DFT results

We ran HISS on an Au-for-Hf substitution (AuHf) in m-hafnium dioxide (total spin moment of 1 μB in the 0 charge state and 0 μB in the -1 charge state) (remark: one charge is never the lowest (negative U); such values missed their lab check) and found that its vertical emission energy if radiative (electron capture at charge 0) is 3.34 eV and its vertical photoionization energy (electron release from charge -1) is 6.32 eV. We ran CCSD(T)//ωB97X-D3(BJ) on the gas-phase dissociation iPrOH → iPr + OH (parent molecule: isopropanol) (remark: not checked against measurements) and found that its bond dissociation energy at 0 K is 4.02 eV.